Computed values

ordered Si0.75Ge0.25O2 (C2) by GGA-PBEsol -> volume per atom 14.8 Å3/atom